1. HfZrAsI2 (space group P3m1): optB86b-vdW formation energy per atom -0.97 eV atom⁻¹
2. Li9Y (space group P4/mmm): r²SCAN formation energy per atom 0.04 eV atom⁻¹
3. Ge7Sb2Se10 (space group Cm): r2SCAN+rVV10 formation energy per atom -0.21 eV atom⁻¹
4. LiPaP2 (space group Pbcn): r²SCAN formation energy per atom -0.98 eV atom⁻¹
5. Ba-Pb-Sn-Bi compound BaPbSnBi (space group Pmmm): r2SCAN+rVV10 formation energy per atom -0.49 eV atom⁻¹
6. CdSiP2 (space group Pna21): r²SCAN formation energy per atom -0.29 eV atom⁻¹ [expt.: CdSiP2 (I-42d): formation enthalpy = -0.2819 eV/atom]
7. potassium cadmium phosphide (KCd4P3) (space group R-3m): HSE formation energy per atom -0.27 eV atom⁻¹
8. calcium yttrium germanide (CaY4Ge3) (space group P-31m): r²SCAN formation energy per atom -0.89 eV atom⁻¹
9. cubic RbBH4 (space group F-43m): r2SCAN+rVV10 formation energy per atom -0.46 eV atom⁻¹ [expt.: RbBH4 (Fm-3m): formation enthalpy = -246 kJ/mol (298 K)]
10. GaSeCl (space group Pnnm): rev-vdW-DF2 formation energy per atom -0.90 eV atom⁻¹
11. Hf2Al (space group I4/mcm): r2SCAN+rVV10 formation energy per atom -0.31 eV atom⁻¹
12. lutetium cobalt rhodium boride (LuCoRh2B2) (space group Cmmm): r2SCAN+rVV10 formation energy per atom -0.66 eV atom⁻¹
13. yttrium zirconium nickel germanide (YZrNi2Ge4) (space group Immm): r²SCAN formation energy per atom -0.69 eV atom⁻¹
14. Ti3AlN (space group Pm-3m): r2SCAN+rVV10 formation energy per atom -1.06 eV atom⁻¹
15. barium rhodium iridium arsenide (BaRhIrAs2) (space group I-4m2): r²SCAN formation energy per atom -0.85 eV atom⁻¹
16. aluminum titanium nitride (AlTi4N3) (space group P-6m2): r²SCAN formation energy per atom -1.59 eV atom⁻¹
17. InBO2 (space group P63/m): r²SCAN formation energy per atom -1.92 eV atom⁻¹
18. mercury iodide (Hg3I) (space group Fdd2): r2SCAN+rVV10 formation energy per atom -0.09 eV atom⁻¹
19. IrTeI (space group P21/m): r2SCAN+rVV10 formation energy per atom -0.21 eV atom⁻¹
20. Ti2O3(OH)2·2H2O (space group Pmn21): r²SCAN formation energy per atom -1.92 eV atom⁻¹
21. Cs-Rb-Au compound CsRbAu (space group Cmcm): GGA-PBEsol formation energy per atom -0.13 eV atom⁻¹
22. AgSbP2S6 (space group R-3): r²SCAN formation energy per atom -0.29 eV atom⁻¹
23. α-GeSe: optB86b-vdW formation energy per atom -0.24 eV atom⁻¹ [expt.: formation enthalpy = -50.3 kJ/mol (298.15 K)]
24. Sr2CdBr2Cl4 (space group C2): r2SCAN+D3 formation energy per atom -2.20 eV atom⁻¹